First-principles data

an adlayer of atomic I on Ni(111), 0.85 nm² cell
functional: rev-vdW-DF2
remark: not checked against measurements
E_f per adsorbate at 8.3 nm⁻² (average, referenced to I2(g)): -1.50 eV

adsorbed N(CH3)2 on the (110) surface of tungsten, surface cell area 1.14 nm²
functional: RPBE//rev-vdW-DF2
remark: a forced packing, past saturation
average formation energy ΔE_form per adsorbed species at 6.1 adsorbates/nm², with gaseous CH4, NH3 and H2 as references: 2.97 eV
average formation energy ΔE_form per adsorbed species at 7.0 adsorbates/nm², with gaseous CH4, NH3 and H2 as references: 3.72 eV

an adlayer of acac on Al/Sc-terminated Al3Sc(111), 2.03 nm² cell, acac: acetylacetonate
functional: rev-vdW-DF2
remark: not checked against measurements; the surface itself rearranges
average formation energy ΔE_form per adsorbed species at 3.4 adsorbates/nm², with gaseous CH4, H2O and H2 as references: 3.36 eV

layer of adsorbed H atoms on Si/Ti-terminated C54 TiSi2(131) (lattice parameters a < b < c), surface cell area 1.11 nm²
functional: rev-vdW-DF2
remark: not checked against measurements; the surface itself rearranges
E_f per adsorbate at 21.7 nm⁻² (average, referenced to H2(g)): -0.10 eV
E_f per adsorbate at 23.5 nm⁻² (average, referenced to H2(g)): -0.06 eV

adsorbed CHC on the (10-11) surface of ruthenium, surface cell area 0.93 nm²
functional: optB88-vdW//rev-vdW-DF2
remark: a forced packing, past saturation
average formation energy per adsorbed species at 10.8 per square nanometre, relative to CH4 and H2 in the gas phase: 2.92 eV

Mo/N-terminated (001) surface of β-phase Mo2N with a layer of adsorbed Br atoms, surface cell area 1.08 nm²
functional: rev-vdW-DF2
remark: not checked against measurements
E_f per adsorbate at 0.9 nm⁻² (average, referenced to Br2(g)): -2.74 eV
E_f per adsorbate at 1.9 nm⁻² (average, referenced to Br2(g)): -2.73 eV
E_f per adsorbate at 3.7 nm⁻² (average, referenced to Br2(g)): -2.67 eV
E_f per adsorbate at 5.6 nm⁻² (average, referenced to Br2(g)): -2.63 eV
E_f per adsorbate at 6.5 nm⁻² (average, referenced to Br2(g)): -2.45 eV
E_f per adsorbate at 7.4 nm⁻² (average, referenced to Br2(g)): -2.27 eV

adlayer of iPr-amd on Al/Co-terminated CoAl(110), 1.6 nm² cell, iPr-amd: N,N'-diisopropylacetamidinate
functional: r2SCAN+rVV10//rev-vdW-DF2
remark: not checked against measurements; the slab's lower magnetic state isn't used
average formation energy ΔE_form per adsorbed species at 1.3 adsorbates/nm², with gaseous CH4, NH3 and H2 as references: 5.86 eV
average formation energy ΔE_form per adsorbed species at 1.9 adsorbates/nm², with gaseous CH4, NH3 and H2 as references: 6.08 eV

an adlayer of atomic C on Al-terminated γ-TiAl(110), 1.37 nm² cell
functional: r2SCAN+rVV10//rev-vdW-DF2
remark: not checked against measurements; the surface itself rearranges; at best metastable in rev-vdW-DF2; lies above a mixture of thinner and denser layers in rev-vdW-DF2; the slab's lower magnetic state isn't used
average formation energy per adsorbed species at 8.8 per square nanometre, relative to CH4 and H2 in the gas phase: 1.51 eV

atomic Ni adsorbed on Ni/Si-terminated NiSi(111), surface cell area 1.16 nm²
functional: RPBE//rev-vdW-DF2
remark: not checked against measurements; lies above a mixture of thinner and denser layers in rev-vdW-DF2; may be far too high, as forms that rebuild the surface were set aside
average formation energy per adsorbate at a coverage of 10.4 nm⁻², relative to bulk Ni: -0.19 eV

atomic Al adsorbed on Al/Ru-terminated RuAl(110), surface cell area 1.01 nm²
functional: r2SCAN+rVV10//rev-vdW-DF2
remark: not checked against measurements; at best metastable in rev-vdW-DF2; the slab's lower magnetic state isn't used
average formation energy per adsorbate at a coverage of 13.8 nm⁻², relative to bulk Al: -0.77 eV

adsorbed (CH3)3CN on the (321) surface of molybdenum, surface cell area 1.67 nm²
functional: r2SCAN+rVV10//rev-vdW-DF2
remark: not checked against measurements; a forced packing, past saturation
average formation energy ΔE_form per adsorbed species at 4.8 adsorbates/nm², with gaseous CH4, NH3 and H2 as references: 1.95 eV
average formation energy ΔE_form per adsorbed species at 5.4 adsorbates/nm², with gaseous CH4, NH3 and H2 as references: 2.45 eV

an adlayer of SiH3 on Ru/Si-terminated CsCl-type RuSi(110), 0.97 nm² cell
functional: optB88-vdW//rev-vdW-DF2
remark: not checked against measurements
average formation energy per adsorbed species at 1.0 per square nanometre, relative to SiH4 and H2 in the gas phase: -1.20 eV
average formation energy per adsorbed species at 2.1 per square nanometre, relative to SiH4 and H2 in the gas phase: -1.20 eV
average formation energy per adsorbed species at 3.1 per square nanometre, relative to SiH4 and H2 in the gas phase: -1.19 eV
average formation energy per adsorbed species at 4.1 per square nanometre, relative to SiH4 and H2 in the gas phase: -1.20 eV
average formation energy per adsorbed species at 5.1 per square nanometre, relative to SiH4 and H2 in the gas phase: -1.05 eV
average formation energy per adsorbed species at 6.2 per square nanometre, relative to SiH4 and H2 in the gas phase: -0.96 eV